Simulation summary

Compound, Symmetry, Functional, Remark, Mixing energy relative to Au and Pd in the Im3̄m structure [meV/atom]
AuPd₃, Fm3̄m, PET-MAD-S 1.6 (machine-learned potential), doubtful: the cell and its end members may not have kept one structure, -29.72